{"formula": "Y3Mg3Ir2Ag", "sg": "P-62m", "case": "(11-20) surface, ending in half a plane of Mg over 2 Y", "xc": "r²SCAN", "vacuum work function [eV]": 2.91}
{"formula": "Na2BeGeO4(10-2) surface", "sg": "#14", "case": "top layer Na, then O, from the bulk band edges", "xc": "HSE", "ionisation energy [eV]": 6.40}
{"formula": "BaNi6B4", "sg": "#164", "case": "neutral Ba vacancy, Ba-rich limit", "xc": "r²SCAN", "remark": "Another defect let the crystal relax to a form that is 40 meV per atom lower, so the crystal is unstable at 0 K, and these numbers are for the undistorted form", "formation energy before relaxation [eV]": 4.27, "total moment difference (final − initial) [μ_B]": 0.0}
{"formula": "monoclinic HfO2", "case": "H–Ti complex (H_i–Ti_Hf)", "xc": "HSE", "metastable acceptor ionization energy (0/-1) [eV]": 4.69, "metastable transition level ε(0/-1) measured down from the CBM [eV]": 1.00, "metastable transition level ε(-1/-2) measured from the VBM [eV]": 4.09, "metastable transition level ε(-1/-2) measured down from the CBM [eV]": 1.60}
{"formula": "La3AuSiS7(10-10) surface", "sg": "#173", "case": "top layer a half layer of Au, then S, from the bulk band edges", "xc": "r²SCAN", "ionisation energy [eV]": 5.39}
{"formula": "Cd(SH)Br", "sg": "P63mc", "xc": "r²SCAN+rVV10", "computed direct gap Eg^dir [eV]": 3.04}
{"formula": "GaN", "case": "Ge–Fe complex (Ge_Ga–Fe_Ga)", "xc": "HSE", "binding energy of the complex (positive if bound) for (Fe_Ga-Ge_Ga)^+1 formed from Fe_Ga^0 + Ge_Ga^+1 [eV]": 0.01, "binding energy of the complex (positive if bound) for (Fe_Ga-Ge_Ga)^0 formed from Fe_Ga^-1 + Ge_Ga^+1 [eV]": 0.55}
{"formula": "Ruddlesden–Popper BaLa2In2O7", "case": "Ba vacancy, in the growth limit that most favours this defect", "xc": "r²SCAN with HSE06 band edges", "E_form at the VBM (q = +1) [eV]": 3.57, "E_form at the VBM (q = -1) [eV]": 4.32, "E_form at the VBM (q = -2) [eV]": 5.14}
{"formula": "Sr2Zr3O8", "sg": "#12", "case": "native Zr interstitial, in the growth limit that most favours this defect", "xc": "r²SCAN with HSE06 band edges", "formation energy ΔEf with the Fermi level at the center of the bandgap [eV]": -2.71}
{"formula": "MgBi2", "sg": "#63", "xc": "r²SCAN+rVV10", "Fermi-level density of states g(EF) in the presence of SOC [per eV per atom]": 0.46}
{"formula": "CoNb2S6", "sg": "#2", "xc": "r²SCAN+rVV10", "closest interlayer contact distance [Å]": 3.30}
{"formula": "BaYCuTe2Se", "sg": "#63", "case": "Te vacancy", "xc": "r²SCAN+rVV10 with HSE06 band edges", "remark": "further charges may be stable", "transition level ε(+2/+1) measured from the VBM [eV]": 0.76, "transition level ε(+2/+1) measured down from the CBM [eV]": 0.51, "transition level ε(+1/0) measured from the VBM [eV]": 0.83, "donor ionization energy (+1/0) [eV]": 0.44}
{"formula": "Sc6Bi5Te(010) surface", "sg": "#12", "case": "top layer Sc2Bi2, then Sc2BiTe", "xc": "r²SCAN+rVV10", "azimuthally averaged tensile surface stress [N/m]": 1.4}
{"formula": "Ag2CuAsO4(112) surface", "sg": "#1", "case": "top layer a half layer of O, then Ag2As, from the bulk band edges", "xc": "r²SCAN", "electron affinity χ [eV]": 4.94}
{"formula": "PdGeSeS2", "sg": "C2/m", "case": "Ni on Pd's site", "xc": "HSE", "transition level ε(+1/0) measured from the VBM [eV]": 0.03, "donor ionization energy (+1/0) [eV]": 2.01}
{"formula": "YNbO2(SeO3)2(110) surface", "sg": "#64", "case": "top layer 3 O, then 3 O and OSe", "xc": "r²SCAN", "surface formation energy [J/m^2]": 0.77}